Task: estimate the DFT-r2SCAN result for orthorhombic Mg₃Rh (Cmcm).
Answer: calculated band gap 0.00 eV

Task: estimate the DD-r2SCANH with spin-orbit coupling result for rhombohedral Y₃Zn₃N₅ (R3m).
Answer: calculated band gap 1.72 eV

Q: What does DFT-r2SCAN give for cubic Rb2TiF6 (Fm-3m)?
A: The calculated band gap is 5.65 eV.

Q: What does DFT-r2SCAN give for rhombohedral Ca₂Pd₃Ga (R3̄m)?
A: The calculated band gap is 0.00 eV.

Q: What does DFT-HSE06 give for orthorhombic CsMgAuTe₂ (Cmme)?
A: The calculated band gap is 2.86 eV.

Q: What does DFT-HSE06 give for cubic Li₃La₃Sb₄ (I4̄3d)?
A: The calculated band gap is 0.58 eV.

Q: What does DFT-PBE give for orthorhombic BeCO₃ (beryllium carbonate) (Pna2₁)?
A: The calculated band gap is 5.39 eV.

Task: estimate the DFT-HSE06 result for tetragonal LaCuOTe (lanthanum copper oxytelluride) (P4/nmm).
Answer: calculated band gap 2.29 eV
Experiment gives it a band gap of 2.3 eV (ZrCuSiAs type, direct).